According to MACE-MPA-0 (machine-learned potential), Ti6GaPb [Pm-3] has a bulk modulus K of 105 GPa.
According to MACE-MPA-0 (machine-learned potential), InCuGa2O4 [P-6m2, No. 187] has a bulk modulus K of 126 GPa.